- gas-phase conversion of Pt(NH₂)F₅ to Pt(NH₂)₂F₄ via protonolysis by NH₃ with release of HF: transition-state theory with Eckart tunneling on PW6B95-D3(BJ)//ωB97X-D3(BJ) (remark: the same calculation in ωB97M-V missed its lab check on rates; needs a change of spin, so may be far slower; overstated, as the saddle lies below the reactants; a path in another spin may be far faster; strong spin-orbit coupling is left out) log10(k_∞/cm³ molecule⁻¹ s⁻¹) at 100 °C on the triplet surface -13.1, log10(k_∞/cm³ molecule⁻¹ s⁻¹) at 200 °C on the triplet surface -12.9, log10(k_∞/cm³ molecule⁻¹ s⁻¹) at 300 °C on the triplet surface -12.7, log10(k_∞/cm³ molecule⁻¹ s⁻¹) at 400 °C on the triplet surface -12.6
- the gas-phase abstraction Ga(C2H5)3 + CF3 → Ga(C2H4)(C2H5)2 + CHF3: transition-state theory with Eckart tunneling on PW6B95-D3(BJ)//ωB97X-D3(BJ) log₁₀ of the rate coefficient in cm³ molecule⁻¹ s⁻¹ at 100 °C in the high-pressure limit -16.7, log₁₀ of the rate coefficient in cm³ molecule⁻¹ s⁻¹ at 200 °C in the high-pressure limit -16.3, log₁₀ of the rate coefficient in cm³ molecule⁻¹ s⁻¹ at 300 °C in the high-pressure limit -16.0, log₁₀ of the rate coefficient in cm³ molecule⁻¹ s⁻¹ at 400 °C in the high-pressure limit -15.7
- gas-phase ligand exchange MoCp2Cl2 + Si2H6 → MoHCp2Cl + SiH3SiH2Cl: transition-state theory with Eckart tunneling on PBE0-D3(BJ)//ωB97X-D3(BJ) (remark: not checked against measurements) log₁₀ of the rate coefficient in cm³ molecule⁻¹ s⁻¹ at 100 °C in the high-pressure limit -33.3, log₁₀ of the rate coefficient in cm³ molecule⁻¹ s⁻¹ at 200 °C in the high-pressure limit -29.5, log₁₀ of the rate coefficient in cm³ molecule⁻¹ s⁻¹ at 300 °C in the high-pressure limit -27.0, log₁₀ of the rate coefficient in cm³ molecule⁻¹ s⁻¹ at 400 °C in the high-pressure limit -25.2
- gas-phase abstraction reaction of MoBr₄ with SiCl₃ to give MoBr₃ and SiBrCl₃: transition-state theory with Eckart tunneling on PW6B95-D3(BJ)//ωB97X-D3(BJ) (remark: not checked against measurements; overstated, as the saddle lies below the reactants) log₁₀ of the rate coefficient in cm³ molecule⁻¹ s⁻¹ at 100 °C in the high-pressure limit -12.2, log₁₀ of the rate coefficient in cm³ molecule⁻¹ s⁻¹ at 200 °C in the high-pressure limit -12.9, log₁₀ of the rate coefficient in cm³ molecule⁻¹ s⁻¹ at 300 °C in the high-pressure limit -13.4, log₁₀ of the rate coefficient in cm³ molecule⁻¹ s⁻¹ at 400 °C in the high-pressure limit -13.7
- gas-phase conversion of Al(CH₃)₂(OH) to Al(CH₃)(OH)₂ via protonolysis by H₂O with release of CH₄: transition-state theory with Eckart tunneling on PBE0-D3(BJ)//ωB97X-D3(BJ) (remark: the same calculation in ωB97M-V missed its lab check on rates; overstated, as the saddle lies below the reactants) log₁₀ of the rate coefficient in cm³ molecule⁻¹ s⁻¹ at 100 °C in the high-pressure limit -12.0, log₁₀ of the rate coefficient in cm³ molecule⁻¹ s⁻¹ at 200 °C in the high-pressure limit -12.3, log₁₀ of the rate coefficient in cm³ molecule⁻¹ s⁻¹ at 300 °C in the high-pressure limit -12.4, log₁₀ of the rate coefficient in cm³ molecule⁻¹ s⁻¹ at 400 °C in the high-pressure limit -12.5
- gas-phase oxidative addition of PH₃ at Rh(C₂H₄)₂(acac) to form RhH(C₂H₄)₂(acac)(PH₂), acac: acetylacetonate: transition-state theory with Eckart tunneling on PBE0-D3(BJ)//ωB97X-D3(BJ) (remark: the same calculation in ωB97M-V missed its lab check on rates; may be far slower at low pressure) log₁₀ of the rate coefficient in cm³ molecule⁻¹ s⁻¹ at 100 °C in the high-pressure limit -21.0, log₁₀ of the rate coefficient in cm³ molecule⁻¹ s⁻¹ at 200 °C in the high-pressure limit -19.4, log₁₀ of the rate coefficient in cm³ molecule⁻¹ s⁻¹ at 300 °C in the high-pressure limit -18.4, log₁₀ of the rate coefficient in cm³ molecule⁻¹ s⁻¹ at 400 °C in the high-pressure limit -17.6
- gas-phase protolysis Ti(CH3)2Cp2 + HCOOH → Ti(HCOO)(CH3)Cp2 + CH4: transition-state theory with Eckart tunneling on PW6B95-D3(BJ)//ωB97X-D3(BJ) (remark: the same calculation in ωB97M-V missed its lab check on rates) log₁₀ of the rate coefficient in cm³ molecule⁻¹ s⁻¹ at 100 °C in the high-pressure limit -19.3, log₁₀ of the rate coefficient in cm³ molecule⁻¹ s⁻¹ at 200 °C in the high-pressure limit -18.5, log₁₀ of the rate coefficient in cm³ molecule⁻¹ s⁻¹ at 300 °C in the high-pressure limit -17.9, log₁₀ of the rate coefficient in cm³ molecule⁻¹ s⁻¹ at 400 °C in the high-pressure limit -17.5
- gas-phase conversion of InF₃ to In(CH₃S)F₂ via protonolysis by CH₃SH with release of HF: transition-state theory with Eckart tunneling on CCSD(T)//ωB97X-D3(BJ) (remark: the same calculation in ωB97M-V missed its lab check on rates; in ωB97M-V at 300 °C it's limited by collisions, so only an upper bound; overstated, as the saddle lies below the reactants; its basis overbinds saddles with such heavy atoms, so the barrier is probably too low) log₁₀ of the rate coefficient in cm³ molecule⁻¹ s⁻¹ at 100 °C in the high-pressure limit -9.4, log₁₀ of the rate coefficient in cm³ molecule⁻¹ s⁻¹ at 200 °C in the high-pressure limit -9.4, log₁₀ of the rate coefficient in cm³ molecule⁻¹ s⁻¹ at 300 °C in the high-pressure limit -9.4, log₁₀ of the rate coefficient in cm³ molecule⁻¹ s⁻¹ at 400 °C in the high-pressure limit -9.5
- gas-phase conversion of Ta(OH)Br₄ to Ta(OH)₂Br₃ via protonolysis by H₂O with release of HBr: transition-state theory with Eckart tunneling on CCSD(T)//ωB97X-D3(BJ) (remark: the same calculation in ωB97M-V missed its lab check on rates; its basis overbinds saddles with such heavy atoms, so the barrier is probably too low) log₁₀ of the rate coefficient in cm³ molecule⁻¹ s⁻¹ at 100 °C in the high-pressure limit -14.5, log₁₀ of the rate coefficient in cm³ molecule⁻¹ s⁻¹ at 200 °C in the high-pressure limit -14.3, log₁₀ of the rate coefficient in cm³ molecule⁻¹ s⁻¹ at 300 °C in the high-pressure limit -14.2, log₁₀ of the rate coefficient in cm³ molecule⁻¹ s⁻¹ at 400 °C in the high-pressure limit -14.0
- gas-phase abstraction Al(CH3CH(CH3)O)(CH3)2 + Cl → Al(CH3CH(CH3)O)(CH2)(CH3) + HCl: transition-state theory with Eckart tunneling on PBE0-D3(BJ)//ωB97X-D3(BJ) (remark: overstated, as the saddle lies below the reactants; the pair may be trapped as a complex) log₁₀ of the rate coefficient in cm³ molecule⁻¹ s⁻¹ at 100 °C in the high-pressure limit -9.4, log₁₀ of the rate coefficient in cm³ molecule⁻¹ s⁻¹ at 200 °C in the high-pressure limit -9.3, log₁₀ of the rate coefficient in cm³ molecule⁻¹ s⁻¹ at 300 °C in the high-pressure limit -9.4, log₁₀ of the rate coefficient in cm³ molecule⁻¹ s⁻¹ at 400 °C in the high-pressure limit -9.5
- the gas-phase oxidative addition Rh(CH2CHCH2)(CO)2 + HF → RhH(CH2CHCH2)F(CO)2: transition-state theory with Eckart tunneling on CCSD(T)//ωB97X-D3(BJ) (remark: the same calculation in ωB97M-V missed its lab check on rates; may be far slower at low pressure; its basis overbinds saddles with such heavy atoms, so the barrier is probably too low) log₁₀ of the rate coefficient in cm³ molecule⁻¹ s⁻¹ at 100 °C in the high-pressure limit -35.2, log₁₀ of the rate coefficient in cm³ molecule⁻¹ s⁻¹ at 200 °C in the high-pressure limit -30.5, log₁₀ of the rate coefficient in cm³ molecule⁻¹ s⁻¹ at 300 °C in the high-pressure limit -27.4, log₁₀ of the rate coefficient in cm³ molecule⁻¹ s⁻¹ at 400 °C in the high-pressure limit -25.2
- exchange reaction In(CH₃)₃(g) + GeH₄(g) → InH(CH₃)₂(g) + GeH₃CH₃(g): transition-state theory with Eckart tunneling on r2SCAN-D4//ωB97X-D3(BJ) (remark: not checked against measurements) log₁₀ of the rate coefficient in cm³ molecule⁻¹ s⁻¹ at 100 °C in the high-pressure limit -32.7, log₁₀ of the rate coefficient in cm³ molecule⁻¹ s⁻¹ at 200 °C in the high-pressure limit -28.7, log₁₀ of the rate coefficient in cm³ molecule⁻¹ s⁻¹ at 300 °C in the high-pressure limit -26.1, log₁₀ of the rate coefficient in cm³ molecule⁻¹ s⁻¹ at 400 °C in the high-pressure limit -24.2
- gas-phase insertion NbH3Cp2 + SiCl2 → NbH2(SiHCl2)Cp2: transition-state theory with Eckart tunneling on r2SCAN-D4//ωB97X-D3(BJ) (remark: the same calculation in ωB97M-V missed its lab check on rates; overstated, as the saddle lies below the reactants; may be far slower at low pressure) log₁₀ of the rate coefficient in cm³ molecule⁻¹ s⁻¹ at 100 °C in the high-pressure limit -9.6, log₁₀ of the rate coefficient in cm³ molecule⁻¹ s⁻¹ at 200 °C in the high-pressure limit -9.8, log₁₀ of the rate coefficient in cm³ molecule⁻¹ s⁻¹ at 300 °C in the high-pressure limit -10.5, log₁₀ of the rate coefficient in cm³ molecule⁻¹ s⁻¹ at 400 °C in the high-pressure limit -11.1
- gas-phase conversion of Mo(NH₂)Cl₄ to Mo(NH₂)₂Cl₃ via protonolysis by NH₃ with release of HCl: transition-state theory with Eckart tunneling on PW6B95-D3(BJ)//ωB97X-D3(BJ) (remark: the same calculation in ωB97M-V missed its lab check on rates) log₁₀ of the rate coefficient in cm³ molecule⁻¹ s⁻¹ at 100 °C in the high-pressure limit -18.8, log₁₀ of the rate coefficient in cm³ molecule⁻¹ s⁻¹ at 200 °C in the high-pressure limit -17.7, log₁₀ of the rate coefficient in cm³ molecule⁻¹ s⁻¹ at 300 °C in the high-pressure limit -17.0, log₁₀ of the rate coefficient in cm³ molecule⁻¹ s⁻¹ at 400 °C in the high-pressure limit -16.4
- exchange reaction MoCl₅(g) + Al(N(CH₃)₂)3(g) → Mo(N(CH₃)₂)Cl₄(g) + Al(N(CH₃)₂)2Cl(g): transition-state theory with Eckart tunneling on r2SCAN-D4//ωB97X-D3(BJ) (remark: not checked against measurements; in ωB97M-V at 300 °C it's limited by collisions, so only an upper bound; overstated, as the saddle lies below the reactants) log₁₀ of the rate coefficient in cm³ molecule⁻¹ s⁻¹ at 100 °C in the high-pressure limit -9.7, log₁₀ of the rate coefficient in cm³ molecule⁻¹ s⁻¹ at 200 °C in the high-pressure limit -9.6, log₁₀ of the rate coefficient in cm³ molecule⁻¹ s⁻¹ at 300 °C in the high-pressure limit -9.6, log₁₀ of the rate coefficient in cm³ molecule⁻¹ s⁻¹ at 400 °C in the high-pressure limit -9.5
- gas-phase conversion of WH(O)Cl₃ to WH₂(O)Cl₂ via protonolysis by H₂ with release of HCl: transition-state theory with Eckart tunneling on PW6B95-D3(BJ)//ωB97X-D3(BJ) (ωB97X-V for some structures) (remark: the same calculation in ωB97M-V missed its lab check on rates) log₁₀ of the rate coefficient in cm³ molecule⁻¹ s⁻¹ at 100 °C in the high-pressure limit -28.3, log₁₀ of the rate coefficient in cm³ molecule⁻¹ s⁻¹ at 200 °C in the high-pressure limit -24.9, log₁₀ of the rate coefficient in cm³ molecule⁻¹ s⁻¹ at 300 °C in the high-pressure limit -22.7, log₁₀ of the rate coefficient in cm³ molecule⁻¹ s⁻¹ at 400 °C in the high-pressure limit -21.1
- the gas-phase ligand exchange GeCl4 + GeH4 → GeHCl3 + GeH3Cl: transition-state theory with Eckart tunneling on ωB97M-V//ωB97X-D3(BJ) (remark: not checked against measurements) log₁₀ of the rate coefficient in cm³ molecule⁻¹ s⁻¹ at 100 °C in the high-pressure limit -38.9, log₁₀ of the rate coefficient in cm³ molecule⁻¹ s⁻¹ at 200 °C in the high-pressure limit -33.4, log₁₀ of the rate coefficient in cm³ molecule⁻¹ s⁻¹ at 300 °C in the high-pressure limit -29.8, log₁₀ of the rate coefficient in cm³ molecule⁻¹ s⁻¹ at 400 °C in the high-pressure limit -27.2
- gas-phase conversion of RhF₆ to Rh(CH₃O)F₅ via protonolysis by CH₃OH with release of HF: transition-state theory with Eckart tunneling on PBE0-D3(BJ)//ωB97X-D3(BJ) (remark: the same calculation in ωB97M-V missed its lab check on rates; in ωB97M-V at 300 °C it's limited by collisions, so only an upper bound; a structure keeps a stray imaginary mode; needs a change of spin, so may be far slower; overstated, as the saddle lies below the reactants) log₁₀ of the high-pressure limiting rate coefficient in cm³ molecule⁻¹ s⁻¹ for the quartet channel at 100 °C -9.4, log₁₀ of the high-pressure limiting rate coefficient in cm³ molecule⁻¹ s⁻¹ for the quartet channel at 200 °C -9.5, log₁₀ of the high-pressure limiting rate coefficient in cm³ molecule⁻¹ s⁻¹ for the quartet channel at 300 °C -9.7, log₁₀ of the high-pressure limiting rate coefficient in cm³ molecule⁻¹ s⁻¹ for the quartet channel at 400 °C -9.9
- gas-phase reaction of Cp2MoH2 with TiCl₄ to give Cp2Mo(H)Cl and TiHCl₃: transition-state theory with Eckart tunneling on PBE0-D3(BJ)//ωB97X-D3(BJ) (remark: not checked against measurements) log₁₀ of the rate coefficient in cm³ molecule⁻¹ s⁻¹ at 100 °C in the high-pressure limit -26.0, log₁₀ of the rate coefficient in cm³ molecule⁻¹ s⁻¹ at 200 °C in the high-pressure limit -23.8, log₁₀ of the rate coefficient in cm³ molecule⁻¹ s⁻¹ at 300 °C in the high-pressure limit -22.3, log₁₀ of the rate coefficient in cm³ molecule⁻¹ s⁻¹ at 400 °C in the high-pressure limit -21.3
- gas-phase conversion of TiCl₃F to TiCl₂F₂ via protonolysis by HF with release of HCl: transition-state theory with Eckart tunneling on PBE0-D3(BJ)//ωB97X-D3(BJ) (remark: the same calculation in ωB97M-V missed its lab check on rates) log₁₀ of the rate coefficient in cm³ molecule⁻¹ s⁻¹ at 100 °C in the high-pressure limit -16.9, log₁₀ of the rate coefficient in cm³ molecule⁻¹ s⁻¹ at 200 °C in the high-pressure limit -16.1, log₁₀ of the rate coefficient in cm³ molecule⁻¹ s⁻¹ at 300 °C in the high-pressure limit -15.6, log₁₀ of the rate coefficient in cm³ molecule⁻¹ s⁻¹ at 400 °C in the high-pressure limit -15.2
- exchange reaction SiF₄(g) + BBr₃(g) → SiBrF₃(g) + BBr₂F(g): transition-state theory with Eckart tunneling on CCSD(T)//ωB97X-D3(BJ) (remark: not checked against measurements; its basis overbinds saddles with such heavy atoms, so the barrier is probably too low) log₁₀ of the rate coefficient in cm³ molecule⁻¹ s⁻¹ at 100 °C in the high-pressure limit -32.5, log₁₀ of the rate coefficient in cm³ molecule⁻¹ s⁻¹ at 200 °C in the high-pressure limit -28.7, log₁₀ of the rate coefficient in cm³ molecule⁻¹ s⁻¹ at 300 °C in the high-pressure limit -26.1, log₁₀ of the rate coefficient in cm³ molecule⁻¹ s⁻¹ at 400 °C in the high-pressure limit -24.3
- gas-phase reaction Ru(cyclo[CHCHCHCHN])(EtCp) + C6H5OH → Ru(OC6H5)(cyclo[CHCHCHCHN]) + EtCpH, second reactant: a molecular model of a phenolic hydroxyl; surface modeled: an oxidised carbon mask, or a resist; EtCpH: 1-ethylcyclopentadiene: transition-state theory with Eckart tunneling on r2SCAN-D4//ωB97X-D3(BJ) (remark: not checked against measurements; part of the path wasn't followed, so the barrier may be higher) log₁₀ of the rate coefficient in cm³ molecule⁻¹ s⁻¹ at 100 °C in the high-pressure limit -38.9, log₁₀ of the rate coefficient in cm³ molecule⁻¹ s⁻¹ at 200 °C in the high-pressure limit -33.1, log₁₀ of the rate coefficient in cm³ molecule⁻¹ s⁻¹ at 300 °C in the high-pressure limit -30.0, log₁₀ of the rate coefficient in cm³ molecule⁻¹ s⁻¹ at 400 °C in the high-pressure limit -27.8
- the gas-phase protolysis MoO(OH)2Cl2 + H2O → MoO(OH)3Cl + HCl: transition-state theory with Eckart tunneling on PBE0-D3(BJ)//ωB97X-D3(BJ) (remark: the same calculation in ωB97M-V missed its lab check on rates) log₁₀ of the rate coefficient in cm³ molecule⁻¹ s⁻¹ at 100 °C in the high-pressure limit -14.8, log₁₀ of the rate coefficient in cm³ molecule⁻¹ s⁻¹ at 200 °C in the high-pressure limit -14.6, log₁₀ of the rate coefficient in cm³ molecule⁻¹ s⁻¹ at 300 °C in the high-pressure limit -14.4, log₁₀ of the rate coefficient in cm³ molecule⁻¹ s⁻¹ at 400 °C in the high-pressure limit -14.2
- gas-phase silyl group transfer between RuCl₄ and SiH₂Cl₂ producing Ru(SiHCl₂)Cl₃ and HCl: transition-state theory with Eckart tunneling on PBE0-D3(BJ)//ωB97X-D3(BJ) (remark: not checked against measurements; a ground state's spin is unsure; part of the path wasn't followed, so the barrier may be higher; needs a change of spin, so may be far slower; a path in another spin may be far faster) log10 of the HPL rate coefficient (cm³ molecule⁻¹ s⁻¹) on the singlet PES at 100 °C -24.7, log10 of the HPL rate coefficient (cm³ molecule⁻¹ s⁻¹) on the singlet PES at 200 °C -22.5, log10 of the HPL rate coefficient (cm³ molecule⁻¹ s⁻¹) on the singlet PES at 300 °C -21.1, log10 of the HPL rate coefficient (cm³ molecule⁻¹ s⁻¹) on the singlet PES at 400 °C -20.0